{"formula": "trigonal W2MoS6", "sg": "P3m1", "xc": "r2SCAN meta-GGA", "remark": "signs depend on the cell's orientation", "NLO coefficient d22 [pm/V]": 0.11}
{"formula": "monoclinic Na2RuOsO6", "sg": "P2_1/c", "case": "189Os Mössbauer spectrum", "xc": "r2SCAN meta-GGA", "Os quadrupole coupling constant [mm/s]": 2.50, "osmium electric field gradient (Vzz) [×10²¹ V/m²]": 3.51, "ηQ(Os)": 0.55}
{"formula": "tetragonal MgHfCoRh", "sg": "P4mm", "xc": "r2SCAN + SOC", "magnetocrystalline anisotropy K [MJ/m³]": 0.30, "MAE [meV per magnetic atom]": 0.12}
{"formula": "monoclinic Pt3Cu4Au2", "sg": "C2/m", "case": "197Au Mössbauer spectrum", "xc": "r2SCAN meta-GGA", "quadrupolar splitting for Au [mm/s]": 1.43, "gold electric field gradient (Vzz) [×10²¹ V/m²]": 13.4, "ηQ(Au)": 0.11}
{"formula": "orthorhombic K2CdPb", "sg": "Cmcm", "xc": "r2SCAN + SOC", "remark": "The undoped crystal's own electrons and holes change the coefficient by 10 μV/K or more up to 10¹⁸ per cm³ at 300 K, up to 10¹⁹ at 600 K and up to 10²⁰ at 900 K, and the second set's often at heavier doping and lower temperature too. Those values hang on the gap, and on giving electrons and holes the same relaxation time. r2SCAN usually makes a gap too narrow. HSE06 gives these bands a gap of 0.36 eV", "intrinsic Seebeck coefficient along the c axis at 300 K [μV K⁻¹]": -241}
{"formula": "Sr2Au2Al", "sg": "Fdd2", "xc": "r2SCAN meta-GGA", "gold electric field gradient (Vzz) [×10²¹ V/m²]": -25.7, "ηQ(Au)": 0.35}
{"formula": "rhombohedral Sc4Ni2RhAu", "sg": "R-3m", "xc": "r2SCAN meta-GGA", "gold electric field gradient (Vzz) [×10²¹ V/m²]": -1.50, "ηQ(Au)": 0.00, "magnitude of the Au quadrupole coupling constant [MHz]": 19.8, "highest nuclear quadrupole resonance frequency of gold [MHz]": 9.92}
{"formula": "CsAgTcF6", "sg": "P-31c", "xc": "r2SCAN shifted to the HSE06 gap", "direct absorption edge (α = 10 μm⁻¹) [eV]": 4.84}
{"formula": "monoclinic Y3ONS2", "sg": "C2/m", "case": "P(S), Wyckoff 4i, x = 0.36, y = 0, z = 0.53, growth conditions giving the defect its lowest formation energy", "xc": "r2SCAN with HSE06 band edges", "defect formation energy with EF halfway between the VBM and CBM [eV]": 1.42}
{"formula": "hexagonal Co3Ru", "sg": "P-6m2", "xc": "r2SCAN meta-GGA", "remark": "without LO-TO splitting", "highest optical phonon frequency at Γ [1/cm]": 252}
{"formula": "triclinic Co4Ni7Ir", "sg": "P-1", "xc": "r2SCAN meta-GGA", "iridium electric field gradient (Vzz) [×10²¹ V/m²]": -3.46, "ηQ(Ir)": 0.35, "magnitude of the Ir quadrupole coupling constant [MHz]": 68.2, "highest nuclear quadrupole resonance frequency of iridium [MHz]": 34.8}
{"formula": "trigonal PdPtBr6", "sg": "P-31m", "xc": "r2SCAN+rVV10 shifted to the HSE06 gap", "direct absorption coefficient at 589 nm [per μm]": 20}
{"formula": "orthorhombic Sc7Au2Te2", "sg": "Imm2", "xc": "r2SCAN meta-GGA", "gold electric field gradient (Vzz) [×10²¹ V/m²]": 17.3, "ηQ(Au)": 0.36, "magnitude of the Au quadrupole coupling constant [MHz]": 229, "highest nuclear quadrupole resonance frequency of gold [MHz]": 117}
{"formula": "monoclinic SrV7O12", "sg": "C2/m", "xc": "HSE06 hybrid DFT", "computed energy gap [eV]": 0.83}
{"formula": "CdSnAs0.75P1.25", "sg": "I-42d", "case": "random solid solution", "xc": "HSE06 hybrid DFT", "computed band-gap energy (incl. SOC) [eV]": 0.80}
{"formula": "SrN", "sg": "C2/m", "xc": "r2SCAN meta-GGA", "rms atomic displacement of strontium per Cartesian direction at 298 K [Å]": 0.091, "rms atomic displacement of nitrogen per Cartesian direction at 298 K [Å]": 0.106}